Computed values

With r²SCAN, we obtain for the 193Ir nuclear gamma resonance (NGR) spectrum of NaIrIn3 in Cmmm an isomer shift at Ir nuclei with respect to a metallic Ir absorber of -0.54 mm/s.
Calculations on the 193Ir nuclear gamma resonance (NGR) spectrum of Sc5IrGa4 in P4/mmm with r²SCAN yield an isomer shift at Ir nuclei with respect to a metallic Ir absorber of 1.31 mm/s.
With r²SCAN, we obtain for the 193Ir nuclear gamma resonance (NGR) spectrum of CaIr4Zn8 in I4/mmm an isomer shift at Ir nuclei with respect to a metallic Ir absorber of -0.31 mm/s.
With r²SCAN, we obtain for the 193Ir nuclear gamma resonance (NGR) spectrum of YFeIrGe2 in I-4m2 an isomer shift at Ir nuclei with respect to a metallic Ir absorber of -0.30 mm/s.